First-principles data

Crystal & Case & Theory & Remark & Result \\
\hline
bare W(110) & ordered monolayer of the amine C6H7N (R-NH2 → RNH2*, R = phenyl), 3.54 molecules per nm², 1 per cell & rev-vdW-DF2 & this kind of calculation missed its lab check & SAM thickness (uncoated surface's top atom to molecules' top atom, H atoms excluded) 5.1 Å \\
non-crystalline Ir65Si35 & melt-quenched, atoms at rest & PBEsol + Kubo-Greenwood & the same calculation in r2SCAN missed its lab check on glasses; not fully relaxed; a learned potential made the glass & ρ_res 206 μΩ-cm \\
RhI on Rh(111) & - & RPBE//rev-vdW-DF2 & the same calculation in rev-vdW-DF2 missed its lab check & formation energy relative to Rh(s), HI(g) and H2(g) -0.29 eV \\
non-defect Al-O bond near the interface of a-InGaZn4O7 covered by a-Al2O3 & 0.9 Å into the amorphous Al2O3 from interface 1, total charge 0, reaction: Al-O + H2 → Al-H + H-O & r2SCAN+rVV10 & one path at one site in one model; not checked against measurements & back-reaction barrier, Eb,rev 0.39 eV \\